Computed values

Task: estimate the r²SCAN+rVV10 result for CsTh2AsP2 in P-3m1.
Answer: calculated density 6.49 g/cc, decomposition energy (negative if stable) 39 meV atom⁻¹ and E$_{coh}$ 5.28 eV/atom

Task: estimate the r2SCAN result for FrLi2Al6Sb3Te6 in P-4m2.
Answer: shear modulus 19 GPa and E 48 GPa

Task: estimate the r²SCAN+rVV10 result for La3CTe in Pm-3m.
Answer: total magnetic moment per atom 0.00 μB per atom

Q: What does r2SCAN give for SbBO3 in P21/c?
A: The calculated density is 3.91 g/cc, the decomposition energy (negative if stable) is 45 meV atom⁻¹ and the E$_{coh}$ is 5.40 eV/atom.

Q: What does HSE06 give for In$_{2}$AgLiSe$_{4}$ in #10?
A: The calculated VBM–CBM gap is 0.33 eV.

Q: What does r2SCAN give for Nb$_{12}$Ga$_{3}$MnO$_{35}$F in #1?
A: The shear modulus is 57 GPa and the E is 143 GPa.

Task: estimate the RPBE result for the (0 0 1) surface of Z phase (TaCrN) (slab: large).
Answer: RPBE-calculated hydrogen adsorption energy ΔE_H* -0.16 eV

Q: What does r2SCAN give for SrBaGe(0 0 1) in #62 (remark: on (001), with the saddle 0.06 eV below the gas)?
A: The kinetic barrier to dissociative adsorption of NH$_{3}$ gas with the r2SCAN meta-GGA is 0.00 eV.

Q: What does HSE06 give for Sc2TiO5 in Pnma?
A: The calculated minimum direct energy gap is 4.91 eV.

Task: estimate the r²SCAN+rVV10 result for PbSn6GeTe8 in Fm-3m.
Answer: shear modulus 33 GPa and E 79 GPa

Q: What does vdW-DF-cx give for BTe in #166?
A: The calculated density is 5.65 g/cc and the decomposition energy (negative if stable) is 175 meV atom⁻¹.

Task: estimate the r2SCAN result for ordered CoSb$_{1.5}$As$_{0.5}$ in #2.
Answer: ΔE$_{f}$ -0.13 eV/atom